First-principles data

CsOsTeO6 (P2/c) | r2SCAN+rVV10 | net magnetic moment 0.0 μB/atom